Simulation summary

compound; symmetry; method; lowest zone-centre optic mode frequency (negative when imaginary) [1/cm]
Mo2AsP; Pmc21; PET-OMat-S (machine-learned potential); 130.5